Computed values

DFT (PBEsol) predicts that Va_Pt (q = 0) in monoclinic SrYPt₂Ga₂ (C2/m) (relative to the pure elements, supercell of 24 atoms) has a formation energy of 2.52 eV. SevenNet-0 (machine-learned potential) gives Ga_Sb (q = 0) in trigonal Y₆GaSb₂ (P31m) (relative to the pure elements, supercell of 27 atoms) a formation energy of 1.19 eV. HSE06 hybrid DFT gives Laᵢ (q = 0) in tetragonal LaAgOSe (P4/nmm) (relative to the pure elements, supercell of 32 atoms) (remark: doubtful: it includes the strain energy of another functional's geometry) a formation energy of 4.00 eV. r2SCAN meta-GGA gives Va_Pb (q = 0) (site 1 of 3) in trigonal Pb₅SnSe₆ (P3̄m1) (relative to the pure elements, supercell of 36 atoms) a formation energy of 1.87 eV. HSE06 hybrid DFT predicts that Va_Al (q = 0) (3-fold site) in trigonal CoAl₃ (P3̄m1) (Al-rich limit, 36-atom supercell) (remark: doubtful: it includes the strain energy of another functional's geometry) has a formation energy of 0.76 eV. r2SCAN meta-GGA gives Va_V (q = 0) (next to 1 Co and 13 V) in tetragonal V₈Co (I4/mmm) (Co-rich limit, 27-atom supercell) a formation energy of 2.64 eV. r2SCAN meta-GGA predicts that a neutral In interstitial in InGa5P3Sb3 (P1) (24-atom cell, from the pure elements) (remark: doubtful) has a formation energy of 2.50 eV. r2SCAN+D3(BJ)-ATM gives Zn_Mg (q = 0) (4-fold site) in trigonal Mg₂Zn₄S₅Te (P3) (relative to the pure elements, supercell of 36 atoms) (remark: doubtful: it includes the strain energy of another functional's geometry) a formation energy of 1.45 eV. TM gives a neutral Se-on-Te antisite (site 1 of 3) in Pb4SeTe3 (Pm) (32-atom cell, from the pure elements) (remark: doubtful: it includes the strain energy of another functional's geometry) a formation energy of -0.13 eV. r2SCAN+D3(BJ)-ATM gives Va_Ti (q = 0) (next to 4 Mo, 4 Pt and 6 Ti) in tetragonal Ti₃Mo₂Pt (P4/mmm) (relative to the pure elements, supercell of 24 atoms) a formation energy of 3.57 eV. PET-OMat-S (machine-learned potential) predicts that Va_Cd (q = 0) (site 3 of 5) in orthorhombic Cd₅Hg₂S₆Se (Imm2) (relative to the pure elements, supercell of 28 atoms) has a formation energy of 3.86 eV. r2SCAN+rVV10 gives Va_Co (q = 0) (site 2 of 4) in rhombohedral Sc₃ZrCo₈ (R3m) (relative to the pure elements, supercell of 36 atoms) a formation energy of 1.94 eV. HSE06 hybrid DFT predicts that Va_F (q = 0) in kononovite (NaMgSO₄F) (relative to the pure elements, supercell of 32 atoms) (remark: doubtful: it includes the strain energy of another functional's geometry) has a formation energy of 6.92 eV. PET-OMat-S (machine-learned potential) gives Va_Nb (q = 0) (next to 12 Co and 4 Nb) in trigonal TiNb₃Co₈ (P3m1) (relative to the pure elements, supercell of 36 atoms) a formation energy of 2.17 eV. r2SCAN meta-GGA predicts that Fe_Ni (q = 0) (site 4 of 5) in orthorhombic Fe₃PtNi₁₂ (Pmmm) (relative to the pure elements, supercell of 32 atoms) has a formation energy of -0.12 eV. HSE06 hybrid DFT predicts that Va_N (q = 0) (site 3 of 7) in monoclinic Ga₆AlN₇ (Cm) (relative to the pure elements, supercell of 28 atoms) (remark: doubtful: it includes the strain energy of another functional's geometry) has a formation energy of 4.56 eV. OFR2 gives Nᵢ (q = 0) in tetragonal TiNb₃C₂N₂ (I4/mmm) (relative to the pure elements, supercell of 32 atoms) (remark: doubtful: it includes the strain energy of another functional's geometry) a formation energy of 2.96 eV. r2SCAN+D3(BJ) gives Va_O (q = 0) in monoclinic NbOCl₂Br (C2) (relative to the pure elements, supercell of 30 atoms) (remark: doubtful: it includes the strain energy of another functional's geometry) a formation energy of 4.97 eV. r2SCAN meta-GGA predicts that a neutral Au vacancy (site 3 of 3) in Ca6Au5Cu (Cmmm) (36-atom cell, from the pure elements) has a formation energy of 1.39 eV. PET-OMat-S (machine-learned potential) predicts that In_Ga (q = 0) in tetragonal MgIn₄Ga₄ (I4/mmm) (relative to the pure elements, supercell of 27 atoms) (remark: doubtful: it relaxed to a cell whose proportions differ from the given one's by over 8%) has a formation energy of -0.03 eV. HSE06 hybrid DFT predicts that Va_S (q = 0) (site 2 of 3) in triclinic Pb₈S₅Se₃ (P1̄) (relative to the pure elements, supercell of 32 atoms) (remark: doubtful: it includes the strain energy of another functional's geometry) has a formation energy of 2.30 eV. rev-vdW-DF2 predicts that Va_Nb (q = 0) in 2H-niobium(IV) selenide (P6₃/mmc) (Se-rich limit, 24-atom supercell) has a formation energy of 1.55 eV. BLYP gives a neutral Sr interstitial in Sr8Sb5S (I-4) (28-atom cell, from the pure elements) (remark: doubtful: it includes the strain energy of another functional's geometry) a formation energy of 0.69 eV. DFT (PBEsol) predicts that Va_Sn (q = 0) (12-fold site) in tetragonal ScCu₅Sn₂ (P4/mmm) (relative to the pure elements, supercell of 32 atoms) has a formation energy of 2.60 eV.